DFT results

zinc tin oxide ZnSnO$_2$ [#6] by MACE-MPA-0 (machine-learned potential) (remark: doubtful: it includes the strain energy of another functional's geometry) -> E$_{form}$ -1.3 eV atom⁻¹
Hf2ZrWC4 [C2/m], -1.5% biaxial strain in the (100) plane by PBEsol -> electronic density of states near the Fermi level (within about 0.2 eV) 0.287 states/eV per atom, strain energy 9.855 meV/atom, mean in-plane stress (negative in compression) -9.016 GPa
Al$_2$BP$_3$ [#20], ordered variant in C2 by PBE+D3(BJ) (remark: doubtful: it includes the strain energy of another functional's geometry) -> E$_{form}$ -0.4 eV atom⁻¹
Cu [#225] by GFN1-xTB (tight binding) -> Voigt–Reuss–Hill shear modulus 18.56 GPa, polycrystalline Young's modulus (Hill) 51.29 GPa, c$_{11}$ 87.62 GPa, c$_{12}$ 64.34 GPa, c$_{44}$ 25.38 GPa, polycrystalline Poisson's ratio ν (Hill average) 0.381 [experiment: shear modulus 46 GPa (99.90% pure), Young's modulus 130 GPa (fcc, 298 K), C11 169 GPa (cubic, single crystal, 298 K, adiabatic), C12 121.4 GPa (fcc), C44 75.8 GPa (fcc), Poisson's ratio 0.33 (polycrystal, cast)]